Computed values

r2SCAN+rVV10 run on In-substituted GaN(0001) (one In at the closest equivalent top-layer position with no bond to the reaction site, surface otherwise H-covered), reaction NH3(g) + CH3* → NH2* + CH4(g) (exchange with a surface group; the molecule's H atom bonds to the surface group's C atom, and the rest of the molecule stays on the surface) at a surface Ga atom, fractional H surface coverage 0.75, Ga-H at a neighbouring site, slab supercell with 1.05 nm² surface area per side finished: TS distance between the H and C atoms that become bonded = 1.26 angstrom, transition-state interatomic distance of the N–H bond broken in the reaction = 1.55 angstrom, transition-state interatomic distance of the Ga–C bond broken in the reaction = 2.25 angstrom, lower bound on the imaginary vibrational wavenumber of the transition state = 822 cm⁻¹
CCSD(T)//ωB97X-D3(BJ) run on the gas-phase dissociative ionization e⁻ + GeF2Br → GeFBr + F⁺ + 2 e⁻ (remark: not checked against measurements) finished: minimum energy thermochemically required for the reaction at 0 K = 20.45 eV
RPBE//rev-vdW-DF2 run on Ti(C₆H₆) adsorbed on Si-terminated C54 TiSi₂(111) with 17.6 × 10¹⁴ atoms/cm² of predeposited Si, slab area 1.82 × 10⁻¹⁴ cm² per cell (remark: the same calculation in rev-vdW-DF2 missed its lab check on clean surfaces; the surface itself rearranges; the layer rearranges into a lower form than its reference; an adsorbed state may be short-lived; the layer is metastable; the clean surface's cell may differ in width) finished: coverage-induced change in adsorption energy from the clean surface (positive if weaker) = 0.29 eV
PBEsol ΔSCF on r2SCAN+rVV10 geometries run on pristine NiAl (110) facet, Cr atom (bonded to 6 C) of intact adsorbed Cr(CO)6, areal coverage of 1.08 per square nanometer (remark: its lab check passed, but had no case like this; its calibration, in a metal, may not carry over; at best metastable, as a reacted form is lower; less sure for a transition metal in a compound) finished: Cr 2p3/2 binding energy (referenced to the Fermi level, calibrated to one measured line) = 574.93 eV
scalar-relativistic r2SCAN run on pair of neutral Y and Hg atoms in vacuum, energetically lowest electronic state obtained finished: HOMO energy at 1.4 Å = -3.90 eV, HOMO energy at 1.5 Å = -3.96 eV, HOMO energy at 1.6 Å = -3.96 eV, HOMO energy at 1.8 Å = -3.82 eV, HOMO energy at 2 Å = -3.62 eV, HOMO energy at 2.2 Å = -3.48 eV
HSE06 run on O-vacancy center (2 adjacent O exchanged for 2 N) near the interface in model 2 of the all-amorphous SiO₂-on-InGaZnO₄ heterostructure, depth in a-InGaZnO₄ = 2.3 Å, relative to interface 1 (remark: one site in one model; a metastable level; the glass itself may hold the carrier; includes a wider rearrangement of the stack; an unsure charge correction; its depth differs with its charge; this method missed its lab check) finished: ε(+3/+2) − E_VBM, a-InGaZnO₄ = 2.35 eV
r2SCAN run on amorphous indium gallium zinc oxide with an atomic ratio of In:Ga:Zn = 1:3:6, O atom (bonded to 2 Ga and 1 Zn; 3.86 Å from the defect) at an O vacancy holding one H (charge -1; as H on metal; the missing O was bonded to 2 Ga and 1 Zn; nearest metals Ga at 1.8 Å, Zn at 2.0 Å, Ga at 2.4 Å, Zn at 2.5 Å and Zn at 3.1 Å) (remark: not checked against measurements; a learned potential made the glass; it may ionize in a larger cell; metals trap two of the electrons, and in HSE06 such forms are almost never as stable as charge +1; without the cell's charged background, about 0.2 eV higher per unit of positive charge; with the core hole its sign may differ) finished: O 1s binding energy shift in the initial-state approximation, relative to the O mean in the pristine film = 0.22 eV, initial-state ΔBE(O 1s) vs. the same atom without the defect = -0.12 eV
r2SCAN on HSE06 geometries run on ordered Hf₀.₅Zr₀.₅O₂ in Pc, No. 7, aluminum incorporated on the hafnium sublattice (AlHf), polar orthorhombic phase, Hf and Zr in alternate (001) planes, charge +1, spin 1, about C1 symmetry, nucleus: Zr with 7 O at 2.04 to 2.29 Å, 3.8 Å from the atom with the most spin (remark: a lower, rearranged state exists; the isotropic part lacks core polarization; in a test radical the isotropic part was over 25% off the all-electron value) finished: anisotropic component (A∥ − A_iso)/2 of the ⁹¹Zr hyperfine tensor = -0.21 MHz
LAK on r2SCAN geometries run on amorphous indium gallium zinc oxide with an atomic ratio of In:Ga:Zn = 2:2:1, O atom (bonded to 1 In, 2 Ga and 1 Zn; 3.64 Å from the defect) at interstitial H (charge -1; as a hydroxyl; nearest metals Ga at 2.3 Å, In at 2.7 Å, Ga at 2.9 Å, In at 2.9 Å and Ga at 2.9 Å) (remark: such values missed their lab check; a learned potential made the glass; metals trap two of the electrons, and in HSE06 such forms are almost never as stable as charge +1) finished: ¹⁷O NMR quadrupolar coupling parameter C_Q = 3.41 MHz
LDA run on wurtzite GaN with As on 8.33% of the anion sites, stress-free, Ga48N44As4 cell (remark: not checked against measurements) finished: unit-cell dimension a = 3.217 angstrom, cell parameter c = 5.244 angstrom
PBE0-D3(BJ) run on gas-phase reaction Hf(NHEt)(NMe2)3 → HfH(NMe2)3 + HN=CHMe (remark: not checked against measurements) finished: molar enthalpy of reaction, Δ_rH_m, at 298 K = 189.0 kJ mol⁻¹, molar reaction entropy Δ_rS_m at 298 K and 1 bar = 157 J/(mol K)
harmonic transition-state theory on optB88-vdW//rev-vdW-DF2 run on the reaction Al(CH3)3Cl* → Al(CH3)3* + Cl* on Rh(111) (remark: the same calculation in rev-vdW-DF2 missed its lab check on barriers; an earlier saddle may be higher; the saddle is mainly another motion than the bond's breaking; further bonds break past the saddle) finished: 300 °C reverse rate constant per site at unit coverages, log10(k/s⁻¹) = 0.6
PBEsol run on Mo_2 cluster on the bare (0001) surface of θ-TaN with Ta as the outermost layer, most stable configuration found, no reaction with the surface (remark: the same calculation in r2SCAN+rVV10 missed its lab check) finished: Eb/n relative to isolated adatoms (positive = attractive) = 0.44 eV, detachment energy of one atom to an isolated adatom = 0.89 eV, E_form per atom (vs. bulk metal) = 0.78 eV, Eb = (E_slab + n E_atom − E_cluster/slab)/n = 6.34 eV
ωB97M-V//ωB97X-D3(BJ) run on Co⁻ formation from gas-phase CoCl⁻ by chlorine atom loss (remark: not checked against measurements; the double hybrid and the other functionals disagree) finished: ΔE_diss(0 K) = 4.52 eV
a mean-field microkinetic model on RPBE//rev-vdW-DF2 (worse than guessing on published processes) run on thermal ALD of Al3Ti on Al-terminated Al3Ti(110) from TiCl4, then Al(N(CH3)2)3, then H2, doses: 10 Pa for 2 s then 100 Pa for 10 s then 100 Pa for 10 s, with 5 s purges (remark: this model missed its lab check; saturation is unsure, as dense layers rebuild the surface; etching; that may be false, as this functional puts deposition too far uphill; the amount may depend on the film's assumed reach) finished: net GPC (Al, 200 °C) = -9.0 atoms/nm², net GPC (Ti, 200 °C) = -3.0 atoms/nm², net GPC (Al, 300 °C) = -11 atoms/nm², net GPC (Ti, 300 °C) = -3.8 atoms/nm², net GPC (Al, 400 °C) = -11 atoms/nm², net GPC (Ti, 400 °C) = -3.7 atoms/nm²
transition-state theory on ωB97M-V//r2SCAN+rVV10 run on methylated amorphous SiO₂ with 2.8 × 10¹⁴ Si-CH₃/cm² and 1.4 × 10¹⁴ OH/cm² (SiOCH model), reaction O-H* + AsH3 → O-AsH2* + H2, 10 Pa gas pressure, 1.45 nm² cell (remark: r2SCAN+rVV10 missed its lab check on sticking probabilities; one patch of a glass that a learned potential made; the slab may have a lower form) finished: lg(r_net / s⁻¹) per site, competing pathways excluded, T = 150 °C = -27.9, lg(r_net / s⁻¹) per site, competing pathways excluded, T = 250 °C = -22.4, lg(r_net / s⁻¹) per site, competing pathways excluded, T = 350 °C = -18.7, lg(r_net / s⁻¹) per site, competing pathways excluded, T = 450 °C = -15.9